Simulation summary

| crystal | case | theory | remark | result |
|---|---|---|---|---|
| a-Y<sub>0.39</sub>Hf<sub>0.31</sub>Al<sub>0.3</sub>O<sub>1.65</sub> | - | r²SCAN+rVV10 | a learned potential made the glass | ρ 6.16 g/cc |
| amorphous Mo<sub>0.5</sub>Nb<sub>0.32</sub>Ni<sub>0.18</sub> alloy | - | DFT (r2SCAN) | a learned potential made the glass; some cells are partly ordered | constant-volume specific heat (harmonic approximation, 500 K) 0.277 kJ/(kg K); constant-volume specific heat (harmonic approximation, 600 K) 0.278 kJ/(kg K) |
| a-Hf<sub>0.6</sub>La<sub>0.22</sub>Sc<sub>0.18</sub>O<sub>1.8</sub> | - | DFT (r2SCAN) | a learned potential made the glass | DC dielectric constant 20.678 |
| a-Mg<sub>0.48</sub>Al<sub>0.27</sub>Si<sub>0.15</sub>Ti<sub>0.1</sub>O<sub>1.39</sub> | - | DFT (r2SCAN) | a learned potential made the glass | calculated band gap (tail states included) 3.550 eV |
| a-ZrTiO<sub>x</sub> (Zr:Ti = 51:49) | - | r²SCAN+rVV10 | a learned potential made the glass; this method failed its lab check; its conductivities tend to be low | Allen–Feldman (AF) thermal conductivity at T = 300 K 1.11 W/m·K; α(300 K) 0.425 mm²/s |
| amorphous silicon aluminum oxynitride (Si<sub>0.75</sub>Al<sub>0.25</sub>O<sub>1.738</sub>N<sub>0.091</sub>) | - | r²SCAN+rVV10 | a learned potential made the glass | ρ 2.412 g/cc; elastic modulus 80.224 GPa; mean cation coordination number 4.005; avg. bond length 1.661 Å; E<sub>form</sub> -2.865 eV/atom |
| amorphous germanium-oxygen (33.3 at.% Ge and 66.7 at.% O) | N in an interstitial position, site-to-site average | hybrid DFT (HSE06) | this method failed its lab check; a learned potential made the glass | effective correlation energy U for charge state 0 1.49 eV; effective correlation energy U for charge state -1 1.57 eV |
| a-S<sub>0.71</sub>Si<sub>0.29</sub> | - | r²SCAN+rVV10 | a learned potential made the glass | average Born effective charge of S -0.95 e; average Born effective charge of Si 2.33 e |